optB88-vdW//rev-vdW-DF2 predicts that N2H4* → NH2NH* + H* on Ru(0001) with 3.1 Me-amd per nm² (1.59 nm² cell, Me-amd: N,N'-dimethylacetamidinate) (remark: the same calculation in rev-vdW-DF2 missed its lab check on clean surfaces' barriers; the clean surface's cell may differ in width) has a transition-state destabilization relative to the clean surface, both energies referenced to the gas (positive = less stable) of 0.91 eV.
RPBE//rev-vdW-DF2 gives HCHO* dissociation to CH2* and O* on the Ir(111) surface with 1.9 preadsorbed EtCp ligands per nm² (lateral cell area: 1.61 nm²) (remark: the clean surface's cell may differ in width) a transition-state destabilization relative to the clean surface, both energies referenced to the gas (positive = less stable) of 0.45 eV.